[DFT (PBEsol)] hexagonal zirconium (Zr) (space group P63/mmc, No. 194), substitutional W on the Zr site at a prismatic ⟨a⟩ edge dislocation, 1/3⟨11-20⟩(1-100) slip system, line direction ξ = [0001], 1 defect per 10.2 Å of line length: distance from W to its nearest atom (in the bulk) = 3.07 Å, Löwdin charge of W (in the bulk) = 0.14 e